| Formula | Symmetry | System | Method | Result |
|---|---|---|---|---|
| (010) PtNi2 surface | P2_1/m, no. 11 | 6.7 Å film | MACE-MPA-0 (machine-learned potential) | E_surf 2.2 J m⁻² |
| BaPbSn2O6 | P4/mmm, no. 123 | - | PBE0@PBE | calculated bandgap 3.6 eV |
| Ga3AlN4 | Pm, no. 6 | - | SevenNet-l3i5+D3(BJ) (machine-learned potential) | cell volume per atom 11 Å3/atom |
| ScAlO3 | R3c, no. 161 | Cd-on-Al substitution, 1 in 8 | LDA | lattice constant a 5.081 Å; c lattice constant 13.32 Å; average distance from the impurity site to the 6 nearest atoms 2.167 Å; volume change per atom 4.520 % |